Simulation summary

Calculations on a neutral zinc vacancy defect (site 2 of 5) in Cd2Zn5S6Se [R3m] (42 atoms per supercell) with TM (remark: doubtful: the moment doesn't fit the electron count, so bands are partly filled on this k-mesh) yield a calculated largest energy gap near the Fermi level of 1.080 eV and a calculated HOMO-LUMO energy gap ΔEHL of 0.000 eV.

With MS1, we obtain for a neutral B interstitial in Al2BAs3 [Imm2] (30-atom cell, from the pure elements) (remark: doubtful: it includes the strain energy of another functional's geometry) a ΔEf of 2.29 eV.

With DFT-PBEsol, we obtain for a neutral oxygen vacancy defect (next to 1 Hf and 2 Ti) in Hf2TiGeO8 [P2/m] (24 atoms per supercell, pure elements as reference) a ΔEf of 5.79 eV.

With hybrid DFT (HSE06), we obtain for a neutral aluminum vacancy defect in Y3Al2 [P4/mbm] (30 atoms per supercell) an electronic DOS in a window of about ±0.4 eV centered on the Fermi energy of 0.792 states/eV per atom.

Calculations on beta-Co(111) surface (6.0 Å thin film) with PBEsol+SOC yield an electronic DOS in a window of about ±0.2 eV centered on the Fermi energy of 1.301 states/eV per atom, a maximum site-projected spin moment of 1.734 μ_B and a maximum absolute local orbital moment of 0.080 μ_B.

With optB88-vdW, we obtain for a neutral Cu interstitial in Al2NP [P-4m2] (32-atom cell) an electronic DOS in a window of about ±0.4 eV centered on the Fermi energy of 0.077 states/eV per atom.

With DFT (r2SCAN), we obtain for YbPt3(111) surface [Pm-3m] (9.3 Å thin film) (remark: doubtful) an electronic DOS in a window of about ±0.2 eV centered on the Fermi energy of 4.121 states/eV per atom.

With hybrid DFT (HSE06), we obtain for Rb2LiCrBr6(10-10) surface [P-3m1] (6.3 Å thin film) an average distance from each atom to its closest neighbor of 2.721 Å, a separation of the film's two opposite outermost atomic planes of 3.993 Å and a shortest interatomic distance of 2.514 Å.